crystal & space group & case & method & remark & result \\
\hline
InGa3PSb3 & P3m1 & -3% uniaxial strain along [1-100] & DFT-PBEsol & - & atomic volume 27 A^3/atom \\
AsGaN$_3$Sb$_3$ & P3m1 & - & DFT-r2SCAN & without LO-TO splitting & top zone-centre optical mode 587 cm^-1 \\
GeNiTi & Pnma & +1% uniaxial strain along [010] & DFT-r2SCAN & - & atomic volume 14 A^3/atom \\
AgAsSc$_2$Se$_2$ & I$\bar{4}$m2 & +1% uniaxial strain along [100] & DFT-r2SCAN & - & atomic volume 28 A^3/atom \\
Br$_2$GdH & P6$_3$/mmc & - & rVV10 & - & lowest zone-centre optic mode frequency (negative when imaginary) 18.73 cm^-1 \\
ordered Hf$_{0.5}$Zr$_{1.5}$TaN$_3$ & P$\bar{6}$m2 & on the lattice of HfTa2Nb3N6 & DFT-HSE06 & - & theoretical electronic band gap 0.0 eV \\
Rh2Ni2Mg3In & Fmmm & +1.5% biaxial strain in the (100) plane & DFT-r2SCAN & - & lowest zone-centre optic mode frequency (negative when imaginary) 71.56 cm^-1 \\
FrInTe2 & P63/mmc & - & PET-MAD-S 1.6 (machine-learned potential) & without LO-TO splitting & top zone-centre optical mode 152 cm^-1 \\